First-principles data

Task: estimate the r2SCAN result for NdCoGe₃ (space group I4mm).
Answer: bare plasma frequency ω_pl 3.48 eV, square root of the mean-square Fermi velocity 4.98 ×10⁵ m/s, λ × ρ_0 21.3 ×10⁻¹⁶ Ω m², ħω_p,min 3.43 eV, maximum plasma frequency 3.50 eV and product of bulk resistivity and mean free path (ρ_0λ) along the optimal axis 19.3 ×10⁻¹⁶ Ω m²

Task: estimate the r2SCAN+U result for Ba₇Fe(BO₃)₆ (space group R3̄).
Answer: bare plasma frequency ω_pl 0.45 eV, square root of the mean-square Fermi velocity 0.51 ×10⁵ m/s, λ × ρ_0 132 ×10⁻¹⁶ Ω m², ħω_p,min 0.40 eV, maximum plasma frequency 0.48 eV and product of bulk resistivity and mean free path (ρ_0λ) along the optimal axis 120 ×10⁻¹⁶ Ω m²

Q: What does r2SCAN give for Sc₂PtZn (space group P4/mmm)?
A: The bare plasma frequency ω_pl is 5.01 eV, the square root of the mean-square Fermi velocity is 5.70 ×10⁵ m/s, the λ × ρ_0 is 11.7 ×10⁻¹⁶ Ω m², the ħω_p,min is 4.17 eV, the maximum plasma frequency is 5.38 eV and the product of bulk resistivity and mean free path (ρ_0λ) along the optimal axis is 10.4 ×10⁻¹⁶ Ω m².

Task: estimate the r2SCAN result for Ce₃Ni₂Sn₇ (space group Cmmm).
Answer: bare plasma frequency ω_pl 2.66 eV, square root of the mean-square Fermi velocity 3.92 ×10⁵ m/s, λ × ρ_0 30.9 ×10⁻¹⁶ Ω m², ħω_p,min 1.78 eV, maximum plasma frequency 3.25 eV and product of bulk resistivity and mean free path (ρ_0λ) along the optimal axis 21.8 ×10⁻¹⁶ Ω m²

Q: What does r2SCAN give for TiV2Sn (space group Ama2)?
A: The bare plasma frequency ω_pl is 1.31 eV, the square root of the mean-square Fermi velocity is 1.26 ×10⁵ m/s, the λ × ρ_0 is 38.3 ×10⁻¹⁶ Ω m², the ħω_p,min is 1.14 eV, the maximum plasma frequency is 1.47 eV and the product of bulk resistivity and mean free path (ρ_0λ) along the optimal axis is 30.7 ×10⁻¹⁶ Ω m².

Task: estimate the r2SCAN result for W8Mo (space group I4/mmm).
Answer: bare plasma frequency ω_pl 7.20 eV, square root of the mean-square Fermi velocity 9.05 ×10⁵ m/s, λ × ρ_0 9.15 ×10⁻¹⁶ Ω m², ħω_p,min 7.16 eV, maximum plasma frequency 7.28 eV and product of bulk resistivity and mean free path (ρ_0λ) along the optimal axis 8.91 ×10⁻¹⁶ Ω m²

Q: What does r2SCAN give for MgCu₄Sb (space group F4̄3m)?
A: The bare plasma frequency ω_pl is 4.90 eV, the square root of the mean-square Fermi velocity is 6.43 ×10⁵ m/s and the λ × ρ_0 is 14.5 ×10⁻¹⁶ Ω m².

Task: estimate the r2SCAN result for Ca₃Ag₃P (space group Cmcm).
Answer: bare plasma frequency ω_pl 2.91 eV, square root of the mean-square Fermi velocity 5.03 ×10⁵ m/s, λ × ρ_0 33.1 ×10⁻¹⁶ Ω m², ħω_p,min 1.03 eV, maximum plasma frequency 3.99 eV and product of bulk resistivity and mean free path (ρ_0λ) along the optimal axis 19.0 ×10⁻¹⁶ Ω m²

Q: What does r2SCAN give for Co₄Rh (space group I4/m)?
A: The bare plasma frequency ω_pl is 6.43 eV, the square root of the mean-square Fermi velocity is 5.03 ×10⁵ m/s, the λ × ρ_0 is 7.21 ×10⁻¹⁶ Ω m², the ħω_p,min is 6.38 eV, the maximum plasma frequency is 6.51 eV and the product of bulk resistivity and mean free path (ρ_0λ) along the optimal axis is 6.68 ×10⁻¹⁶ Ω m².

Task: estimate the r2SCAN result for Sc₃OsAl₃Si₂ (space group P6̄2m).
Answer: bare plasma frequency ω_pl 2.07 eV, square root of the mean-square Fermi velocity 3.62 ×10⁵ m/s, λ × ρ_0 42.3 ×10⁻¹⁶ Ω m², ħω_p,min 1.86 eV, maximum plasma frequency 2.43 eV and product of bulk resistivity and mean free path (ρ_0λ) along the optimal axis 30.7 ×10⁻¹⁶ Ω m²

Q: What does r2SCAN give for ThRuSi3 (space group I4mm)?
A: The bare plasma frequency ω_pl is 3.74 eV, the square root of the mean-square Fermi velocity is 5.43 ×10⁵ m/s, the λ × ρ_0 is 19.8 ×10⁻¹⁶ Ω m², the ħω_p,min is 3.56 eV, the maximum plasma frequency is 4.08 eV and the product of bulk resistivity and mean free path (ρ_0λ) along the optimal axis is 16.4 ×10⁻¹⁶ Ω m².

Q: What does r2SCAN give for Sc₄CuAl₃ (space group P4/mmm)?
A: The bare plasma frequency ω_pl is 3.30 eV, the square root of the mean-square Fermi velocity is 3.47 ×10⁵ m/s, the λ × ρ_0 is 18.5 ×10⁻¹⁶ Ω m², the ħω_p,min is 3.29 eV, the maximum plasma frequency is 3.31 eV and the product of bulk resistivity and mean free path (ρ_0λ) along the optimal axis is 17.2 ×10⁻¹⁶ Ω m².

Task: estimate the r2SCAN result for ordered MgIn₃.₇₅Ga₀.₂₅ (space group P4/mmm).
Answer: bare plasma frequency ω_pl 7.06 eV, square root of the mean-square Fermi velocity 11.4 ×10⁵ m/s, λ × ρ_0 12.0 ×10⁻¹⁶ Ω m², ħω_p,min 6.32 eV, maximum plasma frequency 7.39 eV and product of bulk resistivity and mean free path (ρ_0λ) along the optimal axis 10.9 ×10⁻¹⁶ Ω m²

Task: estimate the r2SCAN result for Hf₂Ru₅GaSi₂ (space group P4/mbm).
Answer: bare plasma frequency ω_pl 2.63 eV, square root of the mean-square Fermi velocity 3.74 ×10⁵ m/s, λ × ρ_0 29.3 ×10⁻¹⁶ Ω m², ħω_p,min 1.80 eV, maximum plasma frequency 3.79 eV and product of bulk resistivity and mean free path (ρ_0λ) along the optimal axis 17.1 ×10⁻¹⁶ Ω m²

Q: What does r2SCAN+rVV10 give for La₆SnS₄ (space group Cmcm)?
A: The bare plasma frequency ω_pl is 2.40 eV, the square root of the mean-square Fermi velocity is 3.22 ×10⁵ m/s, the λ × ρ_0 is 30.3 ×10⁻¹⁶ Ω m², the ħω_p,min is 1.78 eV, the maximum plasma frequency is 2.91 eV and the product of bulk resistivity and mean free path (ρ_0λ) along the optimal axis is 23.4 ×10⁻¹⁶ Ω m².

Task: estimate the r2SCAN result for W₂MoCoB₃ (space group Cmcm).
Answer: bare plasma frequency ω_pl 3.09 eV, square root of the mean-square Fermi velocity 2.91 ×10⁵ m/s, λ × ρ_0 17.0 ×10⁻¹⁶ Ω m², ħω_p,min 2.74 eV, maximum plasma frequency 3.38 eV and product of bulk resistivity and mean free path (ρ_0λ) along the optimal axis 14.2 ×10⁻¹⁶ Ω m²

Task: estimate the r2SCAN result for MnNi₂Ir (space group I4̄m2).
Answer: bare plasma frequency ω_pl 3.45 eV, square root of the mean-square Fermi velocity 2.83 ×10⁵ m/s, λ × ρ_0 12.8 ×10⁻¹⁶ Ω m², ħω_p,min 2.65 eV, maximum plasma frequency 3.78 eV and product of bulk resistivity and mean free path (ρ_0λ) along the optimal axis 11.0 ×10⁻¹⁶ Ω m²

Q: What does r2SCAN give for FeNiRh₄Ga₂ (space group P4/mmm)?
A: The bare plasma frequency ω_pl is 4.40 eV, the square root of the mean-square Fermi velocity is 3.94 ×10⁵ m/s, the λ × ρ_0 is 16.4 ×10⁻¹⁶ Ω m², the ħω_p,min is 4.19 eV, the maximum plasma frequency is 4.51 eV and the product of bulk resistivity and mean free path (ρ_0λ) along the optimal axis is 14.4 ×10⁻¹⁶ Ω m².

Q: What does r2SCAN give for Ni₂Rh₅Ir₂ (space group P1̄)?
A: The bare plasma frequency ω_pl is 4.66 eV, the square root of the mean-square Fermi velocity is 3.05 ×10⁵ m/s, the λ × ρ_0 is 7.70 ×10⁻¹⁶ Ω m², the ħω_p,min is 4.49 eV, the maximum plasma frequency is 4.82 eV and the product of bulk resistivity and mean free path (ρ_0λ) along the optimal axis is 7.29 ×10⁻¹⁶ Ω m².

Q: What does r2SCAN+rVV10 give for Ho₆FeBi₂ (space group P6̄2m)?
A: The bare plasma frequency ω_pl is 1.88 eV, the square root of the mean-square Fermi velocity is 2.27 ×10⁵ m/s, the λ × ρ_0 is 34.9 ×10⁻¹⁶ Ω m², the ħω_p,min is 1.74 eV, the maximum plasma frequency is 2.14 eV and the product of bulk resistivity and mean free path (ρ_0λ) along the optimal axis is 28.2 ×10⁻¹⁶ Ω m².

Task: estimate the r2SCAN result for Np₂TcIr₃P₄ (space group P4̄m2).
Answer: bare plasma frequency ω_pl 2.75 eV, square root of the mean-square Fermi velocity 3.76 ×10⁵ m/s, λ × ρ_0 26.5 ×10⁻¹⁶ Ω m², ħω_p,min 1.33 eV, maximum plasma frequency 3.23 eV and product of bulk resistivity and mean free path (ρ_0λ) along the optimal axis 19.6 ×10⁻¹⁶ Ω m²

Q: What does r2SCAN give for Ti₄Ta₄W₃ (space group C2/m)?
A: The bare plasma frequency ω_pl is 3.33 eV, the square root of the mean-square Fermi velocity is 2.86 ×10⁵ m/s, the λ × ρ_0 is 13.9 ×10⁻¹⁶ Ω m², the ħω_p,min is 2.49 eV, the maximum plasma frequency is 3.93 eV and the product of bulk resistivity and mean free path (ρ_0λ) along the optimal axis is 10.3 ×10⁻¹⁶ Ω m².

Task: estimate the r2SCAN result for La2MgAl (space group Fm-3m).
Answer: bare plasma frequency ω_pl 2.30 eV, square root of the mean-square Fermi velocity 2.88 ×10⁵ m/s and λ × ρ_0 28.8 ×10⁻¹⁶ Ω m²

Q: What does r2SCAN give for Ti2Cr (space group Cmcm)?
A: The bare plasma frequency ω_pl is 1.65 eV, the square root of the mean-square Fermi velocity is 1.55 ×10⁵ m/s, the λ × ρ_0 is 32.7 ×10⁻¹⁶ Ω m², the ħω_p,min is 1.29 eV, the maximum plasma frequency is 1.94 eV and the product of bulk resistivity and mean free path (ρ_0λ) along the optimal axis is 24.2 ×10⁻¹⁶ Ω m².